First-principles data

Ra2PdO3 (Immm), (001) surface, 13.5 Å film / r2SCAN / ionization potential: 2.08 eV
Li₂ZrO₃ (lithium zirconium oxide) (Cmmm, no. 65), (010)-oriented surface, slab thickness = 9.5 Å / HSE06 / ionization potential: 7.02 eV
HfAg₂Cl₆ (P3̄1m, no. 162), two-dimensional crystal, 3-layer stack / r²SCAN+D3(BJ) / ionization potential: 7.07 eV
CdGeN2, (010) film, about 14 Å thick (on the ordered crystal's own axes), with Hg for the outermost Cd / HISS / ionization potential: 6.91 eV
BiAlCa₂O₆(010) surface (P2₁/c, no. 14), slab thickness = 11.1 Å / TM / ionization potential: 5.88 eV
HgRbF₂Br(110) surface (P2₁/m, no. 11), slab thickness = 7.8 Å / LDA / ionization potential: 6.63 eV
CrFrSe₂, slab cut parallel to the (112̄0) plane, roughly 8 angstroms thick, using the ordered phase's crystallographic axes, outermost francium atoms replaced by sodium / HISS / ionization potential: 4.80 eV
GaAuSe₂(101) surface (P4₂/m, no. 84), slab thickness = 17.6 Å / LDA / ionization potential: 6.11 eV
BiK₃O₄(110) surface (P1̄, no. 2), slab thickness = 7.6 Å / r2SCAN / ionization potential: 4.50 eV
YGeS(101) surface (P4/nmm, no. 129), slab thickness = 6.9 Å / PBEsol / ionization potential: 5.05 eV
BaSrZn₂SiSn(112̄0) surface (P3m1, no. 156), slab thickness = 8.9 Å / optPBE-vdW / ionization potential: 3.53 eV
KBiS2 (P-3m1), (11-20) surface, 8.1 Å film / LAK / ionization potential: 4.70 eV
Na₃BrI₂(100) surface (Immm, no. 71), slab thickness = 11.0 Å / HSEsol / ionization potential: 6.35 eV
ZrS₂Br₂ (P1̄, no. 2), two-dimensional crystal, 4-layer stack / HISS (remark: doubtful: the cell may not be fully relaxed) / ionization potential: 7.03 eV
SnMg₂SiP₄(100) surface (I4̄, no. 82), slab thickness = 11.6 Å / N12-SX / ionization potential: 5.22 eV
stibnite diantimony trisulfide (Pnma, no. 62), two-dimensional crystal, 1 layer thick / rev-vdW-DF2 / ionization potential: 5.61 eV
Ga4AlAs3Sb2 (R3m), (11-20) surface, 8.3 Å film / PBEsol / ionization potential: 4.85 eV
InCdSbSe(112̄0) surface (R3m, no. 160), slab thickness = 9.0 Å / TASK / ionization potential: 5.29 eV
ZnLiNaSe₂(010) surface (C2/m, no. 12), slab thickness = 6.1 Å / HSE12+SOC / ionization potential: 5.33 eV
KNaZnO2 (C2/c), (010) surface, 9.6 Å film / HSE06 / ionization potential: 3.32 eV
Ca₂SiO₄ (calcium orthosilicate) (C2/c, no. 15), (001)-oriented surface, slab thickness = 11.9 Å / HSE06 / ionization potential: 7.58 eV
Pb₃Mg₂S₄Se(112̄0) surface (R3̄m, no. 166), slab thickness = 8.0 Å / LAK (remark: doubtful: the cells may differ in a second way, such as a distortion that only some of them made, so their differences needn't come from the stated change) / ionization potential: 5.26 eV
SnPt3S8 (P2/m), sheet, 1 layer / HLE17 / ionization potential: 7.83 eV
Zn₃BeSeTe₃(010) surface (Cm, no. 8), slab thickness = 6.2 Å / PBEsol / ionization potential: 5.51 eV